Relaxed structures from a DFT study of C on As's site at the Al core of the 90° Shockley partial in AlAs (F-43m)

They can include metastable forms and reference structures, such as a clean host or a free molecule. Learned potentials proposed many of the starting structures, and made any amorphous part.

The defect in the dipole's cell (Al288As287C, charge +1), relaxed in r2SCAN:
576
Lattice="19.6482 -19.728 0.0167 22.0094 19.728 -0.0284 0 0 16.0645" pbc="T T T"
As 20.449 -16.85 0.015
Al 22.749 -16.02 0.021
As 15.682 -13.555 0.013
As 22.638 -13.56 0.012
Al 18.009 -12.729 0.014
As 10.988 -10.268 0.025
As 17.977 -10.263 0.008
Al 20.303 -9.449 0.005
As 27.23 -7.002 -0.001
Al 29.542 -6.225 0.019
Al 8.619 -6.123 0.019
As 29.606 -3.755 0.014
As 8.536 -3.656 0.023
Al 3.819 -2.866 0.016
Al 1.115 0.42 0.02
As 35.477 2.832 0.01
As 7.648 2.883 -0.005
Al 37.804 3.71 -0.011
As 16.692 6.117 -0.006
As 30.648 6.114 0.038
As 23.624 6.17 -0.006
Al 18.995 6.951 -0.009
Al 25.956 6.986 0.002
Al 32.987 6.969 0.006
As 12.161 9.415 -0.011
As 19.043 9.415 0.001
As 25.997 9.452 -0.001
Al 14.459 10.217 0.023
Al 21.345 10.262 -0.007
Al 28.325 10.28 0.013
As 21.318 12.728 -0.009
As 28.306 12.75 -0.003
Al 16.722 13.48 -0.006
Al 23.626 13.56 -0.011
As 23.517 16.023 -0.021
Al 18.886 16.828 -0.023
As 3.461 -0.417 0.084
Al 8.03 0.429 0.065
Al 30.629 3.631 0.097
As 14.431 12.663 0.071
Al 31.922 -3.023 0.228
As 32.477 -0.613 0.743
Al 13.465 3.652 1.643
As 34.779 -0.618 1.75
Al 11.057 0.651 1.837
As 12.241 -3.601 1.888
Al 14.645 -2.784 1.93
As 28.848 -0.479 1.938
As 15.04 -0.303 1.921
Al 24.361 0.427 1.926
As 17.645 2.9 1.924
As 11.056 3.036 1.921
As 16.985 -16.842 2.016
Al 19.3 -16.011 2.023
As 19.177 -13.553 2.02
As 26.072 -13.521 1.996
Al 14.48 -12.762 2.023
Al 21.49 -12.735 2.019
As 14.476 -10.277 2.017
As 21.453 -10.275 2.011
As 28.341 -10.275 1.997
Al 30.66 -9.533 2.007
Al 9.823 -9.411 2.037
Al 16.811 -9.442 2.018
Al 23.761 -9.449 2.012
As 30.646 -7.098 2.014
As 16.853 -6.966 2.016
As 23.79 -6.992 2.005
As 9.834 -6.916 2.028
Al 19.196 -6.158 2.008
Al 26.1 -6.187 2.004
Al 12.185 -6.089 1.965
As 5.039 -3.668 2.033
As 19.327 -3.694 2.007
As 26.196 -3.725 1.995
Al 35.151 -3.051 2.016
Al 21.67 -2.862 1.995
Al 28.503 -2.94 2.013
As 22.007 -0.412 1.975
Al 39.328 0.433 1.972
Al 17.437 0.454 1.984
As 4.246 2.873 2.011
As 24.674 2.876 1.983
Al 34.198 3.585 2.022
Al 19.985 3.703 1.964
Al 27.046 3.677 1.998
Al 6.505 3.764 1.981
As 13.313 6.112 1.955
As 27.132 6.146 2.005
As 34.149 6.082 2.005
As 20.151 6.156 1.997
Al 8.719 7.016 1.956
Al 15.586 6.975 1.99
Al 22.465 6.992 1.999
Al 29.479 6.956 2.049
As 15.606 9.419 2.025
As 29.509 9.443 2.022
As 22.512 9.455 2.002
Al 17.901 10.241 2.007
Al 24.831 10.285 2.004
As 17.867 12.698 2.011
As 24.81 12.752 2
Al 20.155 13.542 1.999
Al 27.132 13.591 2.007
As 20.041 16.003 1.986
Al 22.328 16.848 1.985
As 22.001 19.305 1.99
Al 32.935 -6.312 2.12
Al 7.363 -2.795 2.064
Al 4.668 0.431 2.062
As 7.074 -0.337 2.186
As 31.762 2.781 2.153
As 32.892 -3.874 2.264
Al 31.077 0.409 2.475
As 11.817 -0.446 3.85
As 38.123 -0.424 3.922
Al 27.697 0.411 3.893
Al 35.743 0.416 3.888
As 14.305 2.921 3.889
As 20.454 -16.849 4.03
Al 22.755 -16.021 4.038
As 15.68 -13.564 4.026
As 22.636 -13.566 4.027
Al 18.008 -12.735 4.026
Al 24.934 -12.741 4.022
As 10.99 -10.278 4.037
As 17.98 -10.27 4.021
As 24.888 -10.29 4.018
Al 20.304 -9.454 4.019
Al 27.191 -9.496 4.01
Al 13.316 -9.407 4.019
As 27.187 -7.057 4.013
As 20.343 -6.992 4.012
As 13.337 -6.914 4.002
Al 29.504 -6.347 4.021
Al 22.661 -6.164 4.011
Al 15.685 -6.091 4.004
Al 8.675 -6.032 4.043
As 29.493 -3.926 4.005
As 36.286 -3.776 4.045
As 22.784 -3.704 4.002
As 15.77 -3.6 3.989
Al 3.797 -2.872 4.031
Al 25.103 -2.881 3.999
Al 11.162 -2.833 3.963
Al 18.17 -2.845 4
As 3.465 -0.418 4.023
As 18.494 -0.397 4.019
As 25.393 -0.425 3.966
Al 1.137 0.425 4.002
Al 20.864 0.429 3.987
Al 14.097 0.492 4.039
As 28.203 2.836 4.028
As 21.148 2.88 3.972
As 35.456 2.859 4.01
As 7.609 3.024 4.002
Al 16.618 3.689 3.993
Al 23.495 3.706 3.983
Al 37.802 3.702 3.99
Al 9.904 3.832 3.986
As 16.712 6.149 4.005
As 23.63 6.169 4
As 9.866 6.258 3.967
Al 12.189 6.96 3.965
Al 19.012 6.973 4.007
Al 25.963 6.993 4.008
Al 32.988 6.957 4.02
As 12.166 9.408 3.996
As 19.051 9.429 4.013
As 26.013 9.467 4.009
Al 14.467 10.2 4.039
Al 21.351 10.267 4.011
Al 28.345 10.309 4.022
As 21.316 12.728 4.007
As 28.352 12.798 4.011
Al 16.723 13.493 4.028
Al 23.622 13.557 4.005
As 23.503 16.017 3.995
Al 18.883 16.849 3.985
As 8.694 -3.512 4.052
Al 30.616 3.624 4.148
As 30.643 6.106 4.081
As 14.449 12.637 4.086
Al 31.702 -3.048 4.266
Al 8.044 0.625 4.307
As 31.186 -0.628 4.801
Al 10.344 0.617 5.481
As 28.872 -0.625 5.775
As 34.81 -0.482 5.928
Al 39.311 0.422 5.94
As 16.967 -16.85 6.029
Al 19.29 -16.021 6.038
As 19.17 -13.56 6.037
As 26.074 -13.524 6.044
Al 14.514 -12.723 6.035
Al 21.486 -12.743 6.037
As 14.492 -10.251 6.023
As 21.446 -10.283 6.031
As 28.345 -10.273 6.02
Al 23.754 -9.46 6.025
Al 30.664 -9.529 6.027
Al 9.824 -9.414 6.045
Al 16.822 -9.423 6.021
As 30.649 -7.085 6.044
As 16.856 -6.952 6.003
As 23.775 -7.005 6.022
As 9.837 -6.92 6.045
Al 19.198 -6.152 6.013
Al 26.086 -6.218 6.023
Al 12.185 -6.078 6.033
As 26.156 -3.765 6.017
As 5.006 -3.704 6.032
As 19.325 -3.692 5.999
As 12.245 -3.588 6.045
Al 28.468 -3.048 6.003
Al 21.667 -2.86 6.004
Al 35.128 -2.949 6.035
Al 7.314 -2.816 6.049
Al 14.653 -2.783 6.046
As 22.001 -0.41 5.988
Al 24.33 0.441 5.983
As 4.24 2.878 6.032
As 10.995 2.945 5.961
As 17.731 2.871 6.009
As 24.65 2.888 6
Al 13.278 3.748 5.961
Al 20.046 3.699 6.003
Al 27.011 3.7 6.008
Al 6.513 3.758 6.04
As 13.296 6.187 5.997
As 20.163 6.159 6.013
As 27.121 6.163 6.023
As 34.196 6.16 6.027
Al 8.723 7.015 5.994
Al 15.601 6.975 6.021
Al 22.476 6.989 6.012
As 15.611 9.42 6.047
As 22.514 9.451 6.016
As 29.504 9.457 6.036
Al 17.91 10.239 6.023
Al 24.831 10.274 6.018
As 17.879 12.69 6.025
As 24.799 12.737 6.013
Al 20.161 13.553 6.013
Al 27.117 13.566 6.015
As 20.043 16.018 5.997
Al 22.332 16.858 6.002
As 22.019 19.319 5.981
Al 32.946 -6.305 6.105
As 6.756 -0.412 6.13
Al 4.481 0.417 6.077
Al 17.366 0.431 6.054
Al 34.275 3.695 6.053
Al 29.466 6.978 6.063
As 32.91 -3.864 6.193
As 14.979 -0.334 6.157
As 31.94 2.832 6.173
Al 32.594 0.452 6.487
As 10.209 -0.412 7.743
As 25.543 -0.415 7.934
Al 27.93 0.418 7.906
Al 35.967 0.397 7.889
As 20.452 -16.849 8.049
As 15.683 -13.555 8.046
As 22.643 -13.56 8.047
Al 18.009 -12.724 8.045
Al 24.933 -12.704 8.042
As 17.974 -10.255 8.037
As 24.905 -10.254 8.035
Al 27.217 -9.458 8.03
Al 13.322 -9.431 8.037
Al 20.301 -9.445 8.036
As 13.366 -6.956 8.017
As 20.335 -6.98 8.028
As 27.233 -7.004 8.033
Al 22.657 -6.157 8.028
Al 15.713 -6.138 8.025
As 29.608 -3.764 8.046
As 36.281 -3.796 8.023
As 15.842 -3.678 8.013
As 22.783 -3.691 8.018
Al 18.206 -2.864 8.018
Al 25.109 -2.863 8.015
Al 10.831 -2.796 7.957
As 18.579 -0.424 7.995
As 38.274 -0.432 7.981
Al 20.896 0.43 7.993
As 35.478 2.832 8.043
As 7.644 2.879 8.028
As 21.183 2.88 8.016
As 28.226 2.859 7.999
As 14.396 3.03 8.02
Al 23.513 3.715 8.017
Al 37.806 3.71 8.022
Al 9.896 3.775 7.98
Al 16.682 3.766 8.024
As 9.862 6.213 7.993
As 16.754 6.204 8.033
As 23.628 6.173 8.025
Al 12.168 6.983 8.014
Al 19.049 7.006 8.027
Al 25.958 6.986 8.034
Al 32.985 6.967 8.038
As 12.161 9.419 8.021
As 25.996 9.45 8.032
As 19.067 9.456 8.034
Al 21.367 10.284 8.026
Al 28.323 10.273 8.045
As 21.325 12.744 8.023
As 28.297 12.74 8.03
Al 16.723 13.483 8.027
Al 23.632 13.567 8.022
As 23.516 16.028 8.012
Al 18.888 16.83 8.01
Al 22.755 -16.021 8.057
As 10.987 -10.27 8.058
Al 29.548 -6.237 8.051
Al 8.606 -6.134 8.056
As 8.516 -3.676 8.061
Al 3.815 -2.863 8.051
As 3.453 -0.414 8.123
Al 1.112 0.42 8.056
Al 7.923 0.407 8.109
Al 30.624 3.631 8.128
As 30.645 6.113 8.07
Al 14.462 10.216 8.057
As 14.433 12.663 8.103
Al 31.922 -3.025 8.26
Al 13.967 0.635 8.262
As 32.477 -0.614 8.775
Al 11.663 0.617 9.42
As 34.78 -0.619 9.783
As 12.259 -3.573 9.903
As 16.988 -16.841 10.05
As 26.079 -13.529 10.036
As 21.453 -10.273 10.042
As 28.345 -10.28 10.035
Al 16.81 -9.437 10.05
Al 23.761 -9.448 10.043
As 23.788 -6.989 10.035
Al 19.193 -6.157 10.04
Al 26.099 -6.186 10.035
Al 12.19 -6.062 9.992
As 19.325 -3.693 10.037
As 26.192 -3.722 10.024
Al 35.151 -3.052 10.049
Al 21.668 -2.856 10.026
Al 28.502 -2.941 10.041
Al 14.697 -2.802 10.008
As 28.842 -0.478 9.966
As 15.282 -0.409 10.049
As 22.023 -0.406 9.997
Al 17.555 0.424 10.031
Al 24.37 0.431 9.955
Al 39.333 0.434 10.009
As 4.254 2.872 10.049
As 10.987 2.939 9.978
As 17.76 2.878 10.03
As 24.673 2.881 10.023
Al 20.062 3.711 10.033
Al 27.045 3.68 10.033
Al 6.521 3.754 10.023
Al 13.25 3.808 10.047
As 27.133 6.149 10.039
As 34.148 6.082 10.037
As 13.305 6.236 10.041
As 20.174 6.168 10.036
Al 8.726 7.009 10.004
Al 15.612 6.991 10.047
Al 22.482 7.001 10.036
As 22.52 9.463 10.036
Al 17.91 10.256 10.043
Al 24.837 10.289 10.039
As 17.871 12.709 10.046
As 24.811 12.754 10.034
Al 20.16 13.549 10.033
Al 27.131 13.591 10.04
As 20.043 16.009 10.02
Al 22.33 16.852 10.02
As 22.008 19.308 10.033
Al 19.303 -16.01 10.056
As 19.178 -13.551 10.051
Al 14.479 -12.761 10.056
Al 21.492 -12.734 10.052
As 14.475 -10.276 10.05
Al 30.666 -9.546 10.054
Al 9.826 -9.406 10.069
As 30.65 -7.108 10.05
As 16.85 -6.962 10.05
As 9.842 -6.911 10.058
As 5.035 -3.671 10.065
Al 7.359 -2.795 10.104
Al 4.657 0.426 10.112
Al 34.197 3.585 10.053
Al 29.48 6.958 10.082
As 15.616 9.434 10.061
As 29.512 9.445 10.055
Al 32.936 -6.313 10.153
As 31.759 2.781 10.183
As 32.892 -3.876 10.296
As 7.039 -0.344 10.255
Al 31.073 0.409 10.504
As 11.829 -0.382 11.739
Al 27.696 0.412 11.925
Al 35.742 0.417 11.92
As 24.888 -10.29 12.049
Al 27.192 -9.497 12.043
As 27.186 -7.056 12.044
As 20.341 -6.99 12.044
As 13.337 -6.906 12.031
Al 22.659 -6.161 12.042
As 29.491 -3.925 12.035
As 22.783 -3.701 12.033
Al 25.103 -2.878 12.03
Al 11.203 -2.753 11.969
Al 18.188 -2.85 12.044
As 25.392 -0.421 12.002
As 38.122 -0.423 11.955
Al 1.147 0.426 12.049
Al 20.935 0.43 12.039
Al 14.123 0.457 12
As 35.456 2.86 12.041
Al 16.614 3.685 12.033
Al 23.508 3.712 12.039
Al 37.801 3.702 12.022
Al 9.932 3.797 12.026
As 9.874 6.233 12.008
As 23.637 6.174 12.041
Al 19.016 6.974 12.041
Al 25.969 6.998 12.045
As 19.054 9.431 12.046
As 26.018 9.472 12.044
Al 21.354 10.269 12.044
As 21.318 12.73 12.04
As 28.361 12.805 12.042
Al 23.624 13.559 12.039
As 23.505 16.019 12.029
Al 18.884 16.85 12.019
As 20.457 -16.849 12.064
Al 22.759 -16.023 12.07
As 15.68 -13.564 12.058
As 22.638 -13.567 12.061
Al 18.008 -12.734 12.057
Al 24.936 -12.741 12.055
As 10.991 -10.276 12.07
As 17.979 -10.269 12.052
Al 20.304 -9.452 12.05
Al 13.315 -9.401 12.05
Al 29.503 -6.347 12.052
Al 15.693 -6.105 12.058
Al 8.685 -6.016 12.068
As 36.287 -3.775 12.079
As 15.793 -3.626 12.068
As 8.723 -3.498 12.075
Al 3.801 -2.873 12.064
As 3.478 -0.417 12.086
As 18.605 -0.413 12.064
As 28.204 2.837 12.061
As 14.308 2.908 12.091
As 21.167 2.884 12.057
As 7.625 3.017 12.058
As 16.718 6.147 12.053
As 30.644 6.108 12.114
Al 12.186 6.968 12.075
Al 32.988 6.959 12.053
As 12.164 9.415 12.063
Al 14.466 10.204 12.077
Al 28.35 10.316 12.054
As 14.449 12.64 12.12
Al 16.723 13.495 12.063
Al 30.615 3.625 12.18
Al 31.701 -3.048 12.297
Al 8.084 0.618 12.34
As 31.184 -0.627 12.831
Al 10.428 0.683 13.425
As 28.872 -0.624 13.807
As 26.156 -3.763 14.048
As 19.337 -3.697 14.043
Al 28.466 -3.045 14.033
Al 21.678 -2.863 14.045
As 34.808 -0.482 13.959
Al 17.449 0.45 14.04
Al 24.345 0.44 14.032
Al 39.308 0.422 13.974
As 24.662 2.888 14.047
As 11.095 2.971 14.016
Al 27.019 3.702 14.047
As 20.154 6.155 14.05
Al 8.726 7.009 14.024
Al 22.469 6.986 14.048
As 24.802 12.738 14.045
Al 20.159 13.55 14.047
Al 27.122 13.569 14.045
As 20.043 16.015 14.03
Al 22.332 16.856 14.035
As 22.015 19.317 14.016
As 16.966 -16.85 14.061
Al 19.289 -16.022 14.069
As 19.169 -13.561 14.068
As 26.074 -13.523 14.078
Al 14.514 -12.722 14.066
Al 21.484 -12.743 14.067
As 21.445 -10.283 14.061
As 28.343 -10.276 14.053
As 14.491 -10.25 14.054
Al 23.752 -9.459 14.054
Al 30.656 -9.513 14.075
Al 9.828 -9.407 14.077
Al 16.825 -9.432 14.059
As 30.644 -7.073 14.081
As 16.864 -6.965 14.05
As 23.774 -7.004 14.052
As 9.843 -6.911 14.074
Al 32.944 -6.302 14.139
Al 19.203 -6.157 14.053
Al 26.085 -6.216 14.053
Al 12.189 -6.063 14.059
As 5.018 -3.7 14.063
As 12.247 -3.565 14.068
Al 35.127 -2.948 14.068
Al 7.335 -2.826 14.064
Al 14.654 -2.783 14.106
As 22.023 -0.415 14.054
As 15.054 -0.311 14.123
Al 4.531 0.419 14.128
As 4.242 2.875 14.069
As 17.65 2.896 14.1
Al 19.991 3.7 14.065
Al 34.275 3.696 14.084
Al 6.51 3.759 14.069
As 13.317 6.097 14.068
As 27.125 6.166 14.059
As 34.196 6.161 14.059
Al 15.582 6.974 14.066
Al 29.469 6.982 14.097
As 15.608 9.419 14.08
As 22.511 9.448 14.051
As 29.508 9.462 14.069
Al 17.906 10.232 14.056
Al 24.83 10.274 14.051
As 17.878 12.685 14.058
As 32.909 -3.861 14.226
As 6.829 -0.416 14.187
As 31.941 2.833 14.204
Al 13.459 3.623 14.334
Al 32.593 0.452 14.517
As 10.461 -0.357 15.806
Al 27.936 0.417 15.943
Al 35.964 0.397 15.92
As 13.364 -6.953 16.046
Al 10.864 -2.806 16.009
As 25.552 -0.419 15.979
As 38.269 -0.434 16.011
Al 20.879 0.425 16.042
Al 14.51 1.096 16.038
As 21.165 2.874 16.05
As 28.234 2.858 16.033
C 14.378 3.025 16.031
Al 16.283 3.668 16.04
Al 9.889 3.777 15.966
As 9.873 6.217 16.024
Al 12.191 6.977 16.037
Al 24.927 -12.699 16.068
As 24.9 -10.25 16.065
Al 27.211 -9.456 16.058
Al 13.323 -9.431 16.067
As 20.34 -6.985 16.065
Al 22.662 -6.161 16.062
Al 15.712 -6.142 16.062
As 36.279 -3.798 16.055
As 15.847 -3.674 16.055
As 22.791 -3.697 16.056
Al 18.215 -2.86 16.054
Al 25.115 -2.866 16.05
As 18.547 -0.416 16.051
Al 23.501 3.713 16.051
